Simulation summary

CuMoO4-III (P-1)
functional: PBEsol+U
remark: not the ground state
N(E) within ~0.4 eV of EF: 0.000 states/eV per atom
largest single-site spin moment (m_max): 0.751 μB

AgAuHf (P4/nmm), (100)-oriented surface, 6.9 Å film
functional: DFT (r2SCAN)
surface energy γ: 1.68 J/m2

Ti2InGa (P4/mmm), (110) surface, 6.1 Å film
functional: r2SCAN-L
remark: doubtful: it includes the strain energy of another functional's geometry
surface energy γ: 1.38 J/m2

HfSeTe (P3m1), bismuth-on-selenium substitution (site 1 of 4), 1 in 16
functional: DFT (r2SCAN)
remark: doubtful: it includes the strain energy of another functional's geometry
substitution energy E_sub: 2.99 eV

F6HgMn (R-3), neutral hydrogen interstitial, 32-atom cell, from the pure elements
functional: DFT (r2SCAN)
formation enthalpy: -0.58 eV

CSb2Sc2Y2 (I4/mmm)
functional: SOGGA
N(E) within ~0.4 eV of EF: 0.712 states/eV per atom

Cl2Cs2F4Hf (C2/m), neutral fluorine vacancy, 36-atom cell
functional: r2SCAN+D3(BJ)-ATM
M_tot per cell: 1 μB

O6Sr3W (P21/c)
functional: hybrid DFT (HSE06)
calculated maximum gap around the Fermi energy: 4.603 eV
calculated ε(lowest unoccupied) − ε(highest occupied): 4.603 eV

Pb6S5Te (P2/m), (110)-oriented surface, 7.3 Å film
functional: r2SCAN+rVV10
EA: 3.99 eV

B2Pt3 (R-3c), gallium-on-boron substitution, 1 in 16
functional: r2SCAN+rVV10+SOC
substitution energy E_sub: 0.19 eV

CuO4Y2 (Cmce), (110)-oriented surface, 9.8 Å film
functional: SevenNet-l3i5 (machine-learned potential)
surface energy γ: 1.36 J/m2

PdTe2 (P-3m1), aluminum-on-palladium substitution, 1 in 9
functional: hybrid DFT (HSE06)
N(E) within ~0.4 eV of EF: 0.347 states/eV per atom

delafossite AgInO2 (R-3m), cadmium-on-indium substitution, 1 in 7
functional: DFT (LDA)
largest single-site spin moment (m_max): 0.079 μB

A15 Nb3Pt, lead-on-niobium substitution, 16.7% Pb
functional: PBEsol+DMFT
maximum dynamically screened moment of a d shell in the paramagnetic state: 0.173 μB
max. d-shell μ_inst: 1.765 μB

AgBSe2 (I-42d)
functional: DFT (r2SCAN)
atomic volume: 19.1 Å³/atom

Al3As3Ga3PSb2 (Cm), (010)-oriented surface, 12.3 Å film
functional: hybrid DFT (HSE06)
EA: 3.92 eV